{"formula": "Mn5Fe2Ni3", "sg": "Cmmm", "case": "(110) surface, 4.6 Å film", "xc": "PBEsol+DMFT", "long-time d-shell moment in the paramagnet (maximum over sites) [μB]": 3.817, "max. instantaneous d moment [μB]": 3.914}
{"formula": "L12-ordered CoPt3", "xc": "PBEsol+DMFT", "long-time d-shell moment in the paramagnet (maximum over sites) [μB]": 1.675, "max. instantaneous d moment [μB]": 1.952}
{"formula": "MnFePtNi3", "sg": "P4mm", "xc": "PBEsol+DMFT", "long-time d-shell moment in the paramagnet (maximum over sites) [μB]": 3.360, "max. instantaneous d moment [μB]": 3.554}
{"formula": "TaIrCo4", "sg": "F-43m", "case": "neutral Ta vacancy, 24-atom cell", "xc": "PBEsol+DMFT", "long-time d-shell moment in the paramagnet (maximum over sites) [μB]": 0.780, "max. instantaneous d moment [μB]": 1.604}
{"formula": "PtNiPb2O6", "sg": "R3", "xc": "PBEsol+DMFT", "remark": "not the ground state", "long-time d-shell moment in the paramagnet (maximum over sites) [μB]": 1.828, "max. instantaneous d moment [μB]": 1.885}
{"formula": "TiMnFe4", "sg": "F-43m", "xc": "PBEsol+DMFT", "long-time d-shell moment in the paramagnet (maximum over sites) [μB]": 3.557, "max. instantaneous d moment [μB]": 3.717}
{"formula": "Mn2VPO7", "sg": "Cm", "xc": "PBEsol+DMFT", "long-time d-shell moment in the paramagnet (maximum over sites) [μB]": 4.841, "max. instantaneous d moment [μB]": 4.857}
{"formula": "MnFe9Co2", "sg": "P4/mmm", "case": "neutral Fe vacancy defect (site 4 of 4), 24 atoms per supercell", "xc": "PBEsol+DMFT", "long-time d-shell moment in the paramagnet (maximum over sites) [μB]": 2.905, "max. instantaneous d moment [μB]": 3.280}
{"formula": "PdNiF6", "sg": "R-3", "case": "(11-20) surface, 9.8 Å film", "xc": "PBEsol+DMFT", "long-time d-shell moment in the paramagnet (maximum over sites) [μB]": 1.932, "max. instantaneous d moment [μB]": 1.952}
{"formula": "ordered Ta0.5Nb0.5Au2", "sg": "Cmmm", "xc": "PBEsol+DMFT", "long-time d-shell moment in the paramagnet (maximum over sites) [μB]": 0.142, "max. instantaneous d moment [μB]": 1.764, "quasiparticle mass enhancement": 1.088}
{"formula": "FePtCu", "sg": "Imm2", "xc": "PBEsol+DMFT", "long-time d-shell moment in the paramagnet (maximum over sites) [μB]": 2.582, "max. instantaneous d moment [μB]": 2.791}
{"formula": "Ni5Ge", "case": "(100)-oriented slab, with a thickness of about 11 Å", "xc": "PBEsol+DMFT", "long-time d-shell moment in the paramagnet (maximum over sites) [μB]": 0.325, "max. instantaneous d moment [μB]": 1.021, "quasiparticle mass enhancement": 1.952}
{"formula": "NiCu3", "sg": "P4/mmm", "case": "neutral Ni vacancy defect, 32 atoms per supercell", "xc": "PBEsol+DMFT", "long-time d-shell moment in the paramagnet (maximum over sites) [μB]": 0.284, "max. instantaneous d moment [μB]": 0.995}
{"formula": "B20 PtAl", "sg": "P213", "case": "Mn substituting for Pt, 12.5% Mn", "xc": "PBEsol+DMFT", "long-time d-shell moment in the paramagnet (maximum over sites) [μB]": 3.213, "max. instantaneous d moment [μB]": 3.395}
{"formula": "Ir", "case": "(0001) film, about 13 Å thick, with Ru for the outermost Ir", "xc": "PBEsol+DMFT", "long-time d-shell moment in the paramagnet (maximum over sites) [μB]": 0.173, "max. instantaneous d moment [μB]": 1.627, "quasiparticle mass enhancement": 1.104}
{"formula": "MnPt8", "sg": "I4/mmm", "case": "Co replacing Pt (next to 1 Mn and 11 Pt), 1 out of 24", "xc": "PBEsol+DMFT", "long-time d-shell moment in the paramagnet (maximum over sites) [μB]": 3.992, "max. instantaneous d moment [μB]": 4.095}
{"formula": "Ba2V3O9", "sg": "P21", "case": "Sr replacing Ba (10-fold site), 1 out of 4", "xc": "PBEsol+DMFT", "long-time d-shell moment in the paramagnet (maximum over sites) [μB]": 0.993, "max. instantaneous d moment [μB]": 1.578}
{"formula": "Mg2FeTaO6", "sg": "R3", "case": "Cl replacing O (site 1 of 2), 16.7% Cl doping", "xc": "PBEsol+DMFT", "remark": "not the ground state", "long-time d-shell moment in the paramagnet (maximum over sites) [μB]": 3.852, "max. instantaneous d moment [μB]": 3.873}
{"formula": "Zr3AlC2 MAX phase", "case": "Ti replacing Al, 1 out of 6", "xc": "PBEsol+DMFT", "long-time d-shell moment in the paramagnet (maximum over sites) [μB]": 0.315, "max. instantaneous d moment [μB]": 1.709}
{"formula": "Mn2AlB2 MAB phase", "sg": "Cmmm", "case": "P substituting for B, 1 in 10", "xc": "PBEsol+DMFT", "long-time d-shell moment in the paramagnet (maximum over sites) [μB]": 1.096, "max. instantaneous d moment [μB]": 2.157}
{"formula": "MgSc2Ni", "sg": "P4/mmm", "case": "(110) surface, 4.5 Å film", "xc": "PBEsol+DMFT", "long-time d-shell moment in the paramagnet (maximum over sites) [μB]": 0.039, "max. instantaneous d moment [μB]": 1.026, "quasiparticle mass enhancement": 1.026}
{"formula": "CrTi2ZrN4", "sg": "P4/mmm", "case": "neutral Ti-on-Zr antisite, 32 atoms per supercell", "xc": "PBEsol+DMFT", "long-time d-shell moment in the paramagnet (maximum over sites) [μB]": 2.969, "max. instantaneous d moment [μB]": 3.283}
{"formula": "B20 MnSi", "sg": "P213", "xc": "PBEsol+DMFT", "long-time d-shell moment in the paramagnet (maximum over sites) [μB]": 0.634, "max. instantaneous d moment [μB]": 1.946, "quasiparticle mass enhancement": 1.783}
{"formula": "Cr3Mn3Te8", "sg": "R-3m", "xc": "PBEsol+DMFT", "long-time d-shell moment in the paramagnet (maximum over sites) [μB]": 4.130, "max. instantaneous d moment [μB]": 4.198}
{"formula": "FeCo2B", "sg": "Pna21", "xc": "PBEsol+DMFT", "long-time d-shell moment in the paramagnet (maximum over sites) [μB]": 1.369, "max. instantaneous d moment [μB]": 2.140, "quasiparticle mass enhancement": 2.263}
{"formula": "TiTaSn", "case": "(001)-oriented slab, with a thickness of about 7 Å", "xc": "PBEsol+DMFT", "long-time d-shell moment in the paramagnet (maximum over sites) [μB]": 0.230, "max. instantaneous d moment [μB]": 1.655, "quasiparticle mass enhancement": 1.170}
{"formula": "orthorhombic Cd2SnO4", "case": "Cr replacing Sn, 1 out of 4", "xc": "PBEsol+DMFT", "long-time d-shell moment in the paramagnet (maximum over sites) [μB]": 2.035, "max. instantaneous d moment [μB]": 2.354}
{"formula": "V3S4", "sg": "C2/m", "case": "(110) face, t_film = 12.2 Å", "xc": "PBEsol+DMFT", "remark": "not the ground state", "long-time d-shell moment in the paramagnet (maximum over sites) [μB]": 1.818, "max. instantaneous d moment [μB]": 2.386}
{"formula": "τ-MnAl", "case": "Pd replacing Al, 1 out of 16", "xc": "PBEsol+DMFT", "long-time d-shell moment in the paramagnet (maximum over sites) [μB]": 2.725, "max. instantaneous d moment [μB]": 3.078}
{"formula": "VNi5", "sg": "C2/m", "xc": "PBEsol+DMFT", "long-time d-shell moment in the paramagnet (maximum over sites) [μB]": 0.174, "max. instantaneous d moment [μB]": 1.899, "quasiparticle mass enhancement": 1.585}
{"formula": "Mg3MnO4", "sg": "I4/mmm", "case": "(100) surface, 10.6 Å film", "xc": "PBEsol+DMFT", "remark": "not the ground state", "long-time d-shell moment in the paramagnet (maximum over sites) [μB]": 4.844, "max. instantaneous d moment [μB]": 4.860}
{"formula": "Mg2NiAg", "sg": "Fm-3m", "case": "(110) face, t_film = 6.7 Å", "xc": "PBEsol+DMFT", "long-time d-shell moment in the paramagnet (maximum over sites) [μB]": 0.070, "max. instantaneous d moment [μB]": 0.844, "quasiparticle mass enhancement": 1.147}